crystal  case  functional  remark  ¹⁷O C_Q [MHz]
amorphous InGaZnO4  O atom (bonded to 1 In, 2 Ga and 1 Zn; 2.93 Å from the defect) at an O vacancy holding two H (charge +2; as one H on metal and a hydroxyl; the missing O was bonded to 2 Ga and 1 Zn; nearest metals Ga at 1.8 Å, Ga at 1.9 Å, Zn at 2.5 Å, Zn at 3.9 Å and Ga at 3.9 Å)  LAK on r²SCAN geometries  such values missed their lab check; a learned potential made the glass  2.94